CsAg2AuTe2 (C2/m) by r2SCAN+rVV10 => field gradient Vzz (Au) -23.1 ×10²¹ V/m², field gradient's asymmetry (Au) 0.16
PtCuTe4 (#10) by r2SCAN+rVV10 => field gradient Vzz (Pt) 6.56 ×10²¹ V/m², field gradient's asymmetry (Pt) 0.01
AuCuY2O4 (#187), recoil-free γ-ray resonance absorption by gold-197 by r²SCAN => quadrupole splitting (Au) -3.89 mm/s, field gradient Vzz (Au) -36.7 ×10²¹ V/m², field gradient's asymmetry (Au) 0.00
SnIn9Ca2 (#123) by r²SCAN => energy above hull 65 meV/atom
Al3Ga4AuSr2 (#115) by r²SCAN => quadrupole coupling size (Au) 108 MHz, highest NQR line (Au) 54.1 MHz
La6In2C (Fm-3m) by r²SCAN => energy above hull 2 meV/atom, cohesive energy 4.46 eV/atom, states at Fermi level 0.54 per eV per atom, unenhanced Sommerfeld coefficient 11.43 mJ/(mol K²)
AuMnLaGe2 (#119), recoil-free γ-ray resonance absorption by gold-197 by r²SCAN => quadrupole splitting (Au) 0.02 mm/s, field gradient Vzz (Au) 0.23 ×10²¹ V/m², field gradient's asymmetry (Au) 0.00
Cu2RhNi2 (#12) by r2SCAN+SOC => orbital moments (spins along [1 0 0.30], Ni) 0.062 μB, orbital moments (spins along [1 0 0.30], Rh) 0.061 μB, orbital moments (spins along b, Rh) 0.064 μB
AuIrBaSb2 (#129) by r2SCAN+rVV10 => field gradient Vzz (Ir) -9.52 ×10²¹ V/m², field gradient's asymmetry (Ir) 0.00
Ba2Ca3Mg2 (Cmmm) by r²SCAN => resistivity times mean free path along worst axis 130 ×10⁻¹⁶ Ω m²
YAlO3 (Pnma), Eu on Y's site, in the growth that favours it most by r2SCAN with HSE06 band edges => formation energy with Fermi level at valence band top (charge 0) 0.12 eV
Nb2MgS4 (#58), neutral Nb vacancy, Nb-rich by r²SCAN (remark: ends as Mg on Nb's site, 4.6 Å from a vacancy of Mg) => formation energy 3.07 eV